Calculated properties

compound & system & method & remark & result \\
\hline
gas-phase reaction Mo(N(CH$_{3}$)$_{2}$)4 + AlH$_{3}$ → MoH(N(CH$_{3}$)$_{2}$)3 + AlH$_{2}$(N(CH$_{3}$)$_{2}$) & - & ωB97M-V//ωB97X-D3(BJ) & not checked against measurements & 298 K reaction enthalpy -20.1 kJ mol⁻¹; ΔG$_{rxn}$ (100 °C, 1 bar) -41.7 kJ mol⁻¹; ΔG$_{rxn}$ (200 °C, 1 bar) -48.0 kJ mol⁻¹; ΔG$_{rxn}$ (300 °C, 1 bar) -54.3 kJ mol⁻¹; ΔG$_{rxn}$ (400 °C, 1 bar) -60.7 kJ mol⁻¹ \\
the gas-phase oxidative addition RhCp(CO) + HBr → RhHCpBr(CO) & - & PBE0-D3(BJ)//ωB97X-D3(BJ) & the same calculation in ωB97M-V missed its lab check on transition metals' reaction enthalpies & 298 K reaction enthalpy -186.5 kJ mol⁻¹ \\
the gas-phase protolysis Ni(CH2CHCH2)Cp + (CH3)3CNH2 → Ni((CH3)3CNH)Cp + CH3CHCH2 & - & r²SCAN-D4//ωB97X-D3(BJ) & the same calculation in ωB97M-V missed its lab check on transition metals' reaction enthalpies & 298 K reaction enthalpy 69.2 kJ mol⁻¹ \\
the gas-phase ligand exchange SnH(CH3)3 + AlH3 → SnH2(CH3)2 + AlH2(CH3) & - & r²SCAN-D4//ωB97X-D3(BJ) & not checked against measurements & 298 K reaction enthalpy -24.0 kJ mol⁻¹ \\
gas-phase reaction of tetracarbonyl(cyclopentadienyl)tantalum with PH$_{3}$ to form Ta(PH$_{2}$)(CO)$_{4}$ and cyclopentadiene & - & r²SCAN-D4//ωB97X-D3(BJ) & the same calculation in ωB97M-V missed its lab check on transition metals' reaction enthalpies & 298 K reaction enthalpy 222.5 kJ mol⁻¹ \\
gas-phase abstraction Co(acac)2 + NH$_2$ → Co(CH$_3$C(O)CHC(CH$_2$)O)(acac) + NH$_3$ & acac: acetylacetonate & r²SCAN-D4//ωB97X-D3(BJ) & the same calculation in ωB97M-V missed its lab check on transition metals' reaction enthalpies & 298 K reaction enthalpy -63.0 kJ mol⁻¹ \\
gas-phase protolysis TiHCpCl2 + H2 → TiH2CpCl + HCl & - & PBE0-D3(BJ)//ωB97X-D3(BJ) & the same calculation in ωB97M-V missed its lab check on transition metals' reaction enthalpies & 298 K reaction enthalpy 181.1 kJ mol⁻¹ \\
gas-phase silylation reaction Ti(CH$_{3}$)Cl$_{3}$ + SiHCl$_{3}$ → Ti(SiCl$_{3}$)(CH$_{3}$)Cl$_{2}$ + HCl & - & ωB97M-V//ωB97X-D3(BJ) & not checked against measurements & 298 K reaction enthalpy 171.5 kJ mol⁻¹; ΔG$_{rxn}$ (100 °C, 1 bar) 173.5 kJ mol⁻¹; ΔG$_{rxn}$ (200 °C, 1 bar) 175.7 kJ mol⁻¹; ΔG$_{rxn}$ (300 °C, 1 bar) 178.0 kJ mol⁻¹; ΔG$_{rxn}$ (400 °C, 1 bar) 180.4 kJ mol⁻¹ \\
gas-phase reaction of WCl$_{6}$ with CH$_{3}$C(O)OH to form W(CH$_{3}$C(O)O)Cl$_{5}$ by proton transfer and HCl elimination & - & PW6B95-D3(BJ)//ωB97X-D3(BJ) & the same calculation in ωB97M-V missed its lab check on transition metals' reaction enthalpies & 298 K reaction enthalpy 6.0 kJ mol⁻¹ \\
insertion channel of the gas-phase SiCl$_{2}$ + RhH(CO)$_{4}$ reaction leading to Rh(SiHCl$_{2}$)(CO)$_{4}$ & - & PBE0-D3(BJ)//ωB97X-D3(BJ) & the same calculation in ωB97M-V missed its lab check on transition metals' reaction enthalpies & 298 K reaction enthalpy -203.1 kJ mol⁻¹ \\
TiH(CH$_{3}$)Cl$_{2}$ + H$_{2}$ → TiH$_{2}$(CH$_{3}$)Cl + HCl (gas-phase protonolysis) & - & r²SCAN-D4//ωB97X-D3(BJ) & the same calculation in ωB97M-V missed its lab check on transition metals' reaction enthalpies & 298 K reaction enthalpy 207.9 kJ mol⁻¹ \\
the gas-phase protolysis Ti(NH2)3Br + NH3 → Ti(NH2)4 + HBr & - & r²SCAN-D4//ωB97X-D3(BJ) & the same calculation in ωB97M-V missed its lab check on transition metals' reaction enthalpies & 298 K reaction enthalpy 108.2 kJ mol⁻¹ \\
homogeneous gas-phase conversion of ZrF$_{4}$ to Zr(N(CH$_{3}$)$_{2}$)F$_{3}$ by ligand exchange with Al(N(CH$_{3}$)$_{2}$)3 releasing Al(N(CH$_{3}$)$_{2}$)2F & - & r²SCAN-D4//ωB97X-D3(BJ) & not checked against measurements & 298 K reaction enthalpy -3.1 kJ mol⁻¹ \\
gas-phase abstraction Ni(EtCp)2 + CH3 → Ni(cyclo[C(CHCH3)CHCHCHCH])(EtCp) + CH4 & - & PBE0-D3(BJ)//ωB97X-D3(BJ) & the same calculation in ωB97M-V missed its lab check on transition metals' reaction enthalpies & 298 K reaction enthalpy -93.3 kJ mol⁻¹ \\
silyl-transfer reaction RuF₅ + SiHCl₃ → Ru(SiCl₃)F₄ + HF in the gas phase & - & CCSD(T)//ωB97X-D3(BJ) & not checked against measurements; a species has a lower, rearranged form & 298 K reaction enthalpy -166.4 kJ mol⁻¹ \\
abstraction AlH(CH$_{3}$)$_{2}$(g) + F(g) → Al(CH$_{3}$)$_{2}$(g) + HF(g) & - & PBE0-D3(BJ)//ωB97X-D3(BJ) & - & 298 K reaction enthalpy -212.6 kJ mol⁻¹ \\
gas-phase ligand exchange between GaH$_{2}$(CH$_{3}$) and SiH$_{4}$ to form GaH$_{3}$ and SiH$_{3}$CH$_{3}$ & - & CCSD(T)//ωB97X-D3(BJ) & not checked against measurements & 298 K reaction enthalpy -3.2 kJ mol⁻¹ \\
gas-phase reaction Pt(acac)2 + SiCl$_{4}$ → Pt(acac)Cl + SiCl$_{3}$OC(CH$_{3}$)(CHC(CH$_{3}$)(O)) & acac: acetylacetonate & PBE0-D3(BJ)//ωB97X-D3(BJ) & not checked against measurements & 298 K reaction enthalpy 135.5 kJ mol⁻¹ \\
gas-phase ligand exchange between HfH$_{2}$(CH$_{3}$O)$_{2}$ and BH$_{3}$ to form HfH$_{3}$(CH$_{3}$O) and BH$_{2}$OCH$_{3}$ & - & ωB97M-V//ωB97X-D3(BJ) & not checked against measurements & 298 K reaction enthalpy 47.1 kJ mol⁻¹; ΔG$_{rxn}$ (100 °C, 1 bar) 49.1 kJ mol⁻¹; ΔG$_{rxn}$ (200 °C, 1 bar) 49.0 kJ mol⁻¹; ΔG$_{rxn}$ (300 °C, 1 bar) 48.7 kJ mol⁻¹; ΔG$_{rxn}$ (400 °C, 1 bar) 48.4 kJ mol⁻¹ \\
Nb(CH$_{3}$)$_{3}$Cl$_{2}$ + CH$_{3}$OH → Nb(CH$_{3}$O)(CH$_{3}$)$_{2}$Cl$_{2}$ + CH$_{4}$ (gas-phase protonolysis) & - & PW6B95-D3(BJ)//ωB97X-D3(BJ) & the same calculation in ωB97M-V missed its lab check on transition metals' reaction enthalpies & 298 K reaction enthalpy -173.2 kJ mol⁻¹ \\
gas-phase ligand exchange between TiHBr$_{3}$ and SiH$_{4}$ to form TiH$_{2}$Br$_{2}$ and SiH$_{3}$Br & - & PBE0-D3(BJ)//ωB97X-D3(BJ) & not checked against measurements & 298 K reaction enthalpy 116.0 kJ mol⁻¹ \\
B(CH$_{3}$)$_{3}$ + CH$_{3}$OH → B(CH$_{3}$)$_{2}$(OCH$_{3}$) + CH$_{4}$ (gas-phase protonolysis) & - & PW6B95-D3(BJ)//ωB97X-D3(BJ) & - & 298 K reaction enthalpy -147.0 kJ mol⁻¹ \\
the gas-phase protolysis Ni(CH2CHCH2)2 + HI → Ni(CH2CHCH2)I + CH3CHCH2 & - & r²SCAN-D4//ωB97X-D3(BJ) & the same calculation in ωB97M-V missed its lab check on transition metals' reaction enthalpies & 298 K reaction enthalpy -29.2 kJ mol⁻¹ \\
gas-phase ligand exchange between NbBr$_{5}$ and BCl$_{3}$ to form NbBr$_{4}$Cl and BBrCl$_{2}$ & - & PW6B95-D3(BJ)//ωB97X-D3(BJ) & not checked against measurements & 298 K reaction enthalpy 13.6 kJ mol⁻¹ \\
the gas-phase ligand exchange Ru(C2H5)Cp(CO)2 + BCl3 → RuCpCl(CO)2 + BCl2CH2CH3 & - & PBE0-D3(BJ)//ωB97X-D3(BJ) & not checked against measurements & 298 K reaction enthalpy -33.7 kJ mol⁻¹ \\
gas-phase ligand exchange between GeH$_{3}$Cl and SiH$_{4}$ to form GeH$_{4}$ and SiH$_{3}$Cl & - & PW6B95-D3(BJ)//ωB97X-D3(BJ) & not checked against measurements & 298 K reaction enthalpy -19.6 kJ mol⁻¹ \\
oxidative addition Ru(CH$_{2}$CHCHCH$_{2}$)(CO)$_{2}$(g) + CH$_{3}$CH$_{2}$I(g) → Ru(CH$_{2}$CHCHCH$_{2}$)(C$_{2}$H$_{5}$)I(CO)$_{2}$(g) & - & PW6B95-D3(BJ)//ωB97X-D3(BJ) & the same calculation in ωB97M-V missed its lab check on transition metals' reaction enthalpies; the path may end in a higher isomer of the product & 298 K reaction enthalpy -86.1 kJ mol⁻¹ \\
the gas-phase ligand exchange BBr3 + SiH2I2 → BBr2I + SiH2BrI & - & CCSD(T)//ωB97X-D3(BJ) & not checked against measurements & 298 K reaction enthalpy 4.4 kJ mol⁻¹ \\
Ta(CH$_{3}$)$_{3}$Cl$_{2}$ + HCOOH → Ta(HCOO)(CH$_{3}$)$_{3}$Cl + HCl (gas-phase protonolysis) & - & r²SCAN-D4//ωB97X-D3(BJ) & the same calculation in ωB97M-V missed its lab check on transition metals' reaction enthalpies & 298 K reaction enthalpy 16.2 kJ mol⁻¹ \\
Ti(CH$_{3}$)Cl$_{3}$ + HCOOH → Ti(HCOO)(CH$_{3}$)Cl$_{2}$ + HCl (gas-phase protonolysis) & - & PW6B95-D3(BJ)//ωB97X-D3(BJ) & the same calculation in ωB97M-V missed its lab check on transition metals' reaction enthalpies & 298 K reaction enthalpy 18.3 kJ mol⁻¹ \\
gas-phase insertion Si(CH3)3(N(CH3)2) + SiHCl → CH3N(CH3)Si(CH3)2SiHClCH3 & - & PW6B95-D3(BJ)//ωB97X-D3(BJ) & - & 298 K reaction enthalpy -191.7 kJ mol⁻¹ \\
the gas-phase oxidative addition Rh(C2H4)Cp + HBr → RhH(C2H4)CpBr & - & PBE0-D3(BJ)//ωB97X-D3(BJ) & the same calculation in ωB97M-V missed its lab check on transition metals' reaction enthalpies & 298 K reaction enthalpy -158.4 kJ mol⁻¹ \\